Calculated properties

| formula | space group | system | method | remark | ionization energy [eV] |
|---|---|---|---|---|---|
| Ca2Ge3O8 | C2/m, #12 | (110) face, film thickness 5.1 Å | GGA-PBEsol | - | 7.1 |
| BiAuSr | P63mc, #186 | (11-20) face, film thickness 7.2 Å | r2SCAN meta-GGA | - | 3.8 |
| ordered PtS0.5Se1.5 | Cm, #8 | free-standing 2D crystal, 1L | BEEF-vdW | doubtful | 6.2 |
| Hg2Zn3Te5 | Cm | (010) surface, 6.6 Å film | HSEsol | - | 5.6 |